DFT results

* AlN, N_i-Sc_Al pair, most stable configuration of each charge state: HSE06 hybrid DFT (remark: not checked against measurements) formation energy change ΔE_form of the defect in charge state 0 for a -1.5% hydrostatic change in cell volume 324 meV, formation energy change ΔE_form of the defect in charge state 0 for a +1.5% hydrostatic change in cell volume -314 meV, change in defect formation energy at -2% biaxial strain in the (001) plane for charge state 0 850 meV, change in defect formation energy at +2% biaxial strain in the (001) plane for charge state 0 -830 meV, ΔE_form (-1% strain, uniaxial stress ∥ [100], q = 0, most stable orientation) 114 meV, ΔE_form (+1% strain, uniaxial stress ∥ [100], q = 0, most stable orientation) -186 meV
* isolated Mg adatom on H-covered Ru(0001) (1 ML H, fcc sites): transition-state theory on RPBE with r2SCAN+rVV10's prefactor (remark: the same calculation in r2SCAN+rVV10 missed its lab check on barriers) jump rate per path along the easiest diffusion direction at 25 °C 8.1e+07 s⁻¹, jump rate per path along the easiest diffusion direction at 100 °C 8.3e+08 s⁻¹, jump rate per path along the easiest diffusion direction at 250 °C 1.2e+10 s⁻¹, jump rate per path along the easiest diffusion direction at 400 °C 5.1e+10 s⁻¹